formula	space group	case	theory	remark	d_min(Cl–Li), q = -1 [angstrom]
ferroelectric LiNbO3	R3c	interstitial Cl atom (Cl_i)	HSE	this charge state isn't settled	2.13